{"compound": "O2Si", "space_group": "Pna21, #33", "method": "DFT-HSE06", "calculated E_g [eV]": 7.62, "experiment": "O2Si (phase not stated): band gap 9.0 eV (indirect)"}
{"compound": "IrSn/ZrO2", "method": "DFT-r2SCAN", "remark": "a learned potential made the glass", "work function of the separated electrode [eV]": 4.41, "unrelaxed W_sep [J m-2]": 0.418}
{"compound": "Ge0.96875Si0.03125/ZnSe interface (substrate: In0.125Ga0.875As(110))", "method": "HSE06+SOC", "remark": "this method failed a lab check: barrier for electrons", "conduction-band edge of ZnSe above that of Ge0.96875Si0.03125 [eV]": 0.112}
{"compound": "Ba3O2Te", "space_group": "I4/mmm, #139", "method": "DFT-r2SCAN", "ρ [g/cm^3]": 5.45, "energy above the convex hull of competing phases [meV atom⁻¹]": 30, "crystal binding energy relative to isolated atoms [eV per atom]": 4.88}
{"compound": "CaMoO4(001)/Bi2Te3(0001)", "method": "r2SCAN+rVV10 with HSE06 band edges", "valence-band edge of CaMoO4 above that of Bi2Te3 [eV]": -2.85, "conduction-band edge of CaMoO4 above that of Bi2Te3 [eV]": 1.70}
{"compound": "Fm-3m SrSe(100) on Cmce P(010)", "method": "r2SCAN+rVV10", "separation work [J m-2]": 0.473, "shortest nearest-neighbour distance across the interface [Å]": 3.27, "interface dipole potential [eV]": -0.546}
{"compound": "Fm-3m LiBr(100) on P-4m2 Si3Ge(110) [diamond structure (100)]", "method": "r2SCAN+rVV10 with HSE06 band edges", "valence-band edge of LiBr above that of Si3Ge [eV]": -1.94, "conduction-band edge of LiBr above that of Si3Ge [eV]": 3.37}
{"compound": "Fm-3m MgO(100) on P-4m2 InGaP2(001) [zincblende (100)], fit 2", "method": "r2SCAN+rVV10 with HSE06 band edges", "valence-band edge of MgO above that of InGaP2 [eV]": -2.54, "conduction-band edge of MgO above that of InGaP2 [eV]": 2.37}